{"formula": "In3Se2S", "sg": "Cm, No. 8", "case": "2D sheet, 1-layer", "xc": "PET-MAD-S 1.6+D3(BJ) (machine-learned potential)", "formation energy [eV/atom]": -0.63}
{"formula": "YLuSe2F2", "sg": "R-3m", "xc": "r2SCAN+SOC", "remark": "doubtful: it includes the strain energy of another functional's geometry", "formation energy [eV/atom]": -3.16}
{"formula": "ordered Sn0.25Ge0.75C", "case": "2D sheet", "xc": "GGA-PBEsol", "formation energy [eV/atom]": 1.06}
{"formula": "ordered Hf0.25Ti0.75Si2", "sg": "C222, No. 21", "xc": "optB88-vdW", "remark": "doubtful: it includes the strain energy of another functional's geometry", "formation energy [eV/atom]": -0.41}
{"formula": "Cd2HgCl6", "sg": "C2/m, No. 12", "case": "2D sheet, 1-layer", "xc": "PBE+D3(BJ)", "formation energy [eV/atom]": -0.96}
{"formula": "Al2Ga4P3As3", "sg": "Cm, No. 8", "xc": "LDA", "remark": "doubtful: it includes the strain energy of another functional's geometry", "formation energy [eV/atom]": -0.38}
{"formula": "NaBiSe2", "sg": "R3m, No. 160", "xc": "GGA-PBE", "remark": "doubtful: it includes the strain energy of another functional's geometry", "formation energy [eV/atom]": -0.58}
{"formula": "Ni2Ga3", "sg": "P-3m1", "xc": "PET-OMat-S (machine-learned potential)", "formation energy [eV/atom]": -0.40}
{"formula": "ordered Cs0.25K0.75F", "sg": "Pm-3m, No. 221", "xc": "GGA-PBEsol", "formation energy [eV/atom]": -2.66}
{"formula": "ordered ScAl0.5Ga0.5O3", "sg": "Cm, No. 8", "xc": "GGA-PBE", "remark": "doubtful: it includes the strain energy of another functional's geometry", "formation energy [eV/atom]": -2.92}
{"formula": "AlIn5Te3Se3", "case": "2D sheet", "xc": "LAK", "remark": "doubtful: it includes the strain energy of another functional's geometry", "formation energy [eV/atom]": -0.58}
{"formula": "InGa3Al2As6", "sg": "Pm, No. 6", "xc": "PBE+D3", "remark": "doubtful: it includes the strain energy of another functional's geometry", "formation energy [eV/atom]": -0.36}
{"formula": "Ti7CrCN3", "sg": "C2, No. 5", "xc": "SCAN", "remark": "doubtful: it includes the strain energy of another functional's geometry", "formation energy [eV/atom]": -1.15}
{"formula": "FePS3", "case": "2D sheet", "xc": "MACE-MPA-0 (machine-learned potential)", "formation energy [eV/atom]": -0.24}
{"formula": "Cu2IrOsO6", "sg": "R-3, No. 148", "xc": "r²SCAN", "remark": "doubtful: it includes the strain energy of another functional's geometry", "formation energy [eV/atom]": -0.78}
{"formula": "VSnS2Se2", "sg": "Pm, No. 6", "case": "2D sheet, 1-layer", "xc": "PBE+D3(BJ)", "formation energy [eV/atom]": -0.44}
{"formula": "SiGe5N8", "sg": "R-3m", "xc": "MACE-MPA-0 (machine-learned potential)", "formation energy [eV/atom]": -0.16}
{"formula": "NiS2", "sg": "Pnma", "xc": "GGA-PBE", "formation energy [eV/atom]": -0.21, "experiment": "NiS2 (phase not stated): formation enthalpy -140 kJ/mol (298 K, from rhombic sulfur)"}
{"formula": "ZrSnGe2O8", "sg": "C222, No. 21", "xc": "GGA-PBEsol", "formation energy [eV/atom]": -2.09}
{"formula": "VS2", "sg": "P-3m1, No. 164", "xc": "r²SCAN", "remark": "doubtful: it includes the strain energy of another functional's geometry", "formation energy [eV/atom]": -0.97}
{"formula": "GeBiSbSe4", "sg": "R3m, No. 160", "case": "2D sheet, 1-layer", "xc": "r2SCAN+rVV10", "formation energy [eV/atom]": -0.24}
{"formula": "Fe2PCl", "sg": "P4mm, No. 99", "case": "2D sheet, 1-layer", "xc": "r2SCAN+rVV10", "remark": "doubtful", "formation energy [eV/atom]": 0.21}
{"formula": "ordered Bi2Se1.5Te1.5", "sg": "P2/m, No. 10", "xc": "PET-OMat-S (machine-learned potential)", "remark": "doubtful: it includes the strain energy of another functional's geometry", "formation energy [eV/atom]": -0.28}
{"formula": "spinel ZnIn2O4", "sg": "Fd-3m", "xc": "WC", "formation energy [eV/atom]": -1.57}